First-principles data

## 2H-SiC, under uniaxial strain of +1.2% in the [1-100] direction
r2SCAN results
elastic strain energy: 2.310 meV atom⁻¹
uniaxial tensile stress (negative in compression): 6.047 GPa

## Pb6CdSTe6 in R3m, +1.5% biaxial strain in the (0001) plane, other dimensions held
r2SCAN results
elastic strain energy: 4.525 meV atom⁻¹
mean biaxial stress (tension positive): 1.436 GPa

## InGa4P2As3 in R3m, No. 160, under biaxial strain of -1.2% in the (0001) plane
r2SCAN results
elastic strain energy: 3.543 meV atom⁻¹
mean biaxial stress (tension positive): -2.114 GPa

## ScHfTaO6 in P42nm, No. 102, uniaxial strain ∥ [100]: +4.5%, transverse dimensions constant
PBEsol results
elastic strain energy: 19.50 meV atom⁻¹
uniaxial tensile stress (negative in compression): 11.28 GPa

## GaAlB2P4 in Amm2, -2% biaxial strain in the (001) plane
vdW-DF2 results
elastic strain energy: 8.691 meV atom⁻¹
mean biaxial stress (tension positive): -4.241 GPa

## AgHg2BSe4 in I-4, No. 82, under biaxial strain of +0.8% in the (001) plane
optPBE-vdW results
elastic strain energy: 0.415 meV atom⁻¹
mean biaxial stress (tension positive): 0.347 GPa

## LaAuSn in P63mc, No. 186, under biaxial strain of -2% in the (0001) plane
PBEsol results
elastic strain energy: 10.27 meV atom⁻¹
mean biaxial stress (tension positive): -3.277 GPa

## wurtzite CdTe in P63mc, +0.75% biaxial strain in the (11-20) plane
Stillinger-Weber (force field) results
elastic strain energy: 0.641 meV atom⁻¹
mean biaxial stress (tension positive): 0.400 GPa

## ScIr2Ga in Fm-3m, +2% biaxial strain in the (110) plane
SevenNet-l3i5 (machine-learned potential) results
elastic strain energy: 9.058 meV atom⁻¹
mean biaxial stress (tension positive): 4.522 GPa

## GeSi2 in I41/amd, No. 141, uniaxial strain ∥ [100]: +2%, transverse dimensions constant
r2SCAN results
elastic strain energy: 4.601 meV atom⁻¹
uniaxial tensile stress (negative in compression): 3.579 GPa

## B20 PtAl, strained +0.75% in shear between [110] and [001]
EAM (force field) results
elastic strain energy: 0.055 meV atom⁻¹
shear stress component: 0.159 GPa

## InAl3As2Sb2 in R3m, No. 160, under biaxial strain of -1.5% in the (0001) plane
r2SCAN results
elastic strain energy: 5.193 meV atom⁻¹
mean biaxial stress (tension positive): -2.059 GPa

## HgZnSSe in P3m1, No. 156, under biaxial strain of +2% in the (0001) plane
r2SCAN results
elastic strain energy: 5.557 meV atom⁻¹
mean biaxial stress (tension positive): 1.800 GPa

## Ba3Sc2ZrO9 in P-3m1, No. 164, (11-20)-plane biaxial strain: +4.5%, cell clamped out of plane
MACE-MPA-0 (machine-learned potential) results
elastic strain energy: 45.76 meV atom⁻¹
mean biaxial stress (tension positive): 9.634 GPa

## Rb4HCl2Br in P2/m, No. 10, under uniaxial strain of +1% in the [100] direction
rev-vdW-DF2 results
elastic strain energy: 0.178 meV atom⁻¹
uniaxial tensile stress (negative in compression): 0.159 GPa

## CdZnSeTe in Pmm2, No. 25, under biaxial strain of +1% in the (001) plane
Stillinger-Weber (force field) results
elastic strain energy: 1.277 meV atom⁻¹
mean biaxial stress (tension positive): 0.726 GPa

## W2CrSe4Te2 in P3m1, No. 156, under uniaxial strain of -2.4% in the [0001] direction
LDA+U results
remark: not the ground state; doubtful
elastic strain energy: 1.907 meV atom⁻¹
uniaxial tensile stress (negative in compression): -1.236 GPa

## BeZnTe2 in P-4m2, No. 115, uniaxial strain ∥ [110]: +1.6%, transverse dimensions constant
PET-OMat-S (machine-learned potential) results
elastic strain energy: 1.612 meV atom⁻¹
uniaxial tensile stress (negative in compression): 1.214 GPa

## Mg2SnS3O in Cm, No. 8, strained +3.6% in shear between [001] and [010]
PET-OMAD-S (machine-learned potential) results
elastic strain energy: 1.505 meV atom⁻¹
shear stress component: 0.623 GPa

## PbSnSSe in R3m, No. 160, under biaxial strain of +1.6% in the (0001) plane
r2SCAN results
elastic strain energy: 2.948 meV atom⁻¹
mean biaxial stress (tension positive): 1.139 GPa

## MgAgCl3 in R-3, No. 148, under biaxial strain of +3% in the (0001) plane
PET-OMAD-S+D3(BJ) (machine-learned potential) results
elastic strain energy: 2.673 meV atom⁻¹
mean biaxial stress (tension positive): 1.626 GPa

## MgZnSSe in R3m, No. 160, under biaxial strain of -1.5% in the (10-10) plane
CHGNet 0.3.0 (machine-learned potential) results
elastic strain energy: 1.991 meV atom⁻¹
mean biaxial stress (tension positive): -0.788 GPa

## Ba3SrC8 in C2, No. 5, strained +5.4% in shear between [100] and [010]
PET-OMAD-S+D3(BJ) (machine-learned potential) results
elastic strain energy: 6.074 meV atom⁻¹
shear stress component: 1.586 GPa

## full-Heusler Co2FeAl, under uniaxial strain of +0.75% in the [111] direction
EAM (force field) results
elastic strain energy: 0.512 meV atom⁻¹
uniaxial tensile stress (negative in compression): 1.772 GPa

## Pb2MgSnTe4 in R3m, No. 160, under biaxial strain of -2% in the (11-20) plane
CHGNet 0.3.0 (machine-learned potential) results
elastic strain energy: 1.714 meV atom⁻¹
mean biaxial stress (tension positive): -0.459 GPa

## VIr2Zn in P4/mmm, No. 123, under biaxial strain of +2% in the (001) plane
PBEsol results
remark: doubtful
elastic strain energy: 8.564 meV atom⁻¹

## Bi2OS2 in Ibam, No. 72, strained +4.5% in shear between [100] and [001]
LDA results
elastic strain energy: 2.499 meV atom⁻¹
shear stress component: 0.911 GPa

## NbAsP in C2/m, No. 12, strained +3.6% in shear between [001] and [010]
N12 results
elastic strain energy: 7.866 meV atom⁻¹
shear stress component: 4.327 GPa

## MgZn2In2O6 in R3m, -2% biaxial strain in the (11-20) plane
PBEsol results
elastic strain energy: 5.330 meV atom⁻¹
mean biaxial stress (tension positive): -3.284 GPa

## TiRhCu in C2/c, No. 15, under biaxial strain of +4.5% in the (010) plane
MACE-MPA-0 (machine-learned potential) results
elastic strain energy: 50.42 meV atom⁻¹
mean biaxial stress (tension positive): 11.76 GPa

## Cd3Zn2Se2Te3 in R3m, No. 160, under biaxial strain of -0.75% in the (0001) plane
PET-OMat-S (machine-learned potential) results
elastic strain energy: 0.892 meV atom⁻¹
mean biaxial stress (tension positive): -0.610 GPa

## Ge2N2O in Imm2, No. 44, under biaxial strain of -0.8% in the (001) plane
r2SCAN results
elastic strain energy: 1.513 meV atom⁻¹
mean biaxial stress (tension positive): -1.918 GPa